Calculated properties

hexagonal Ra2MnReO6 (space group P-6m2) was studied in r2SCAN, where its ΔH_f equals -2.37 eV/atom.
CuSe3S6 (space group C2) was studied in PBE, where its ΔH_f equals 0.03 eV/atom.
cubic Ca2AuBi (space group Fm-3m) was studied in r2SCAN+rVV10, where its ΔH_f equals -0.92 eV/atom.
Within PBE, tetragonal ordered Mg0.5Cd0.5Te (space group I-42d) is found to have a ΔH_f of -0.67 eV/atom.
monoclinic Eu2NiCuAs2 (space group Pc) was studied in r2SCAN, where its ΔH_f equals -0.95 eV/atom.
Within r2SCAN, tetragonal ThMn2GaGe (space group I4mm) is found to have a ΔH_f of -0.52 eV/atom.
rhombohedral ErCl3 (erbium chloride) (space group R-3c) was studied in r2SCAN, where its ΔH_f equals -2.60 eV/atom. Measurements on ErCl3 (C2/m) find a formation enthalpy of -998.7 kJ/mol (298 K).
Within r2SCAN, Tl2Ba2Ca2Cu3O10 (Tl-2223) is found to have a ΔH_f of -1.77 eV/atom.
Within PBE, rhombohedral RuRh2B2 (space group R3m) is found to have a ΔH_f of -0.24 eV/atom.
cubic LiTa3H8 (space group Pm-3m) was studied in r2SCAN, where its ΔH_f equals -0.17 eV/atom.
trigonal Pt2RhTe4 (space group P-3m1) was studied in r2SCAN+rVV10, where its ΔH_f equals -0.32 eV/atom.
Within r2SCAN, tetragonal BaAgF4 (space group I4/mcm) is found to have a ΔH_f of -2.77 eV/atom.
Within r2SCAN, hexagonal SrAuSi (space group P6_3/mmc) is found to have a ΔH_f of -0.70 eV/atom.
orthorhombic LuZn3 (space group Cmcm) was studied in r2SCAN, where its ΔH_f equals -0.32 eV/atom.
Within r2SCAN, cubic La3Cu3Sb4 (space group I-43d) is found to have a ΔH_f of -0.95 eV/atom.
Within r2SCAN, tetragonal BaAgCuS2 (space group I-4m2) is found to have a ΔH_f of -1.02 eV/atom.
Within BEEF-vdW, Ni3Si (space group Pm-3m) is found to have a ΔH_f of -0.42 eV/atom. In the lab, it shows a formation enthalpy of -149 kJ/mol (298 K).
Within PBE, monoclinic Ag4Sn3Se5 (space group C2) is found to have a ΔH_f of -0.23 eV/atom.
orthorhombic NaNb2O4 (space group Pnnm) was studied in r2SCAN, where its ΔH_f equals -2.55 eV/atom.
cubic Ti2VIr (space group Fm-3m) was studied in PBE, where its ΔH_f equals -0.55 eV/atom.
trigonal Yb3CdIn2 (space group P-3m1) was studied in r2SCAN, where its ΔH_f equals -0.56 eV/atom.
Mn3Co7Ni2Ge4 (space group R-3m) was studied in r2SCAN, where its ΔH_f equals -0.23 eV/atom.
tetragonal K3Mg2F7 (space group I4/mmm) was studied in r2SCAN, where its ΔH_f equals -3.47 eV/atom.
monoclinic CuMnGaSe3 (space group Cm) was studied in r2SCAN, where its ΔH_f equals -0.68 eV/atom.
orthorhombic CsZr2Se6 (space group Immm) was studied in r2SCAN, where its ΔH_f equals -1.36 eV/atom.
tetragonal BaIr4Ge4 (space group I4/m) was studied in r2SCAN, where its ΔH_f equals -0.43 eV/atom.
Within r2SCAN+U, Li2Fe4O7 (space group C2) is found to have a ΔH_f of -1.77 eV/atom.
Within r2SCAN, orthorhombic LiO3 (lithium ozonide) (space group Cmcm) is found to have a ΔH_f of -0.62 eV/atom.
Within PBE, Ni3Te2 (space group P21/m) is found to have a ΔH_f of -0.16 eV/atom.
Within r2SCAN, trigonal La2BeSi3O10 (space group P3_2) is found to have a ΔH_f of -3.33 eV/atom.
Within r2SCAN+U, CaCuMn2O6 (space group Cmmm) is found to have a ΔH_f of -1.98 eV/atom.
Within r2SCAN+rVV10, monoclinic BaHF3 (space group P2_1/m) is found to have a ΔH_f of -3.28 eV/atom.